Computed values

With vdW-DF-cx, we obtain for rhombohedral Na2PbCdCl6 (R3, rhombohedral) (+0.5% [1-100] uniaxial strain) a calculated band gap of 3.4 eV.
Calculations on trigonal ZrSn2S5Se (P3m1, trigonal) (biaxially strained by -0.8% in the (0001) plane) with HSE06+D3(BJ) yield a calculated band gap of 1.1 eV.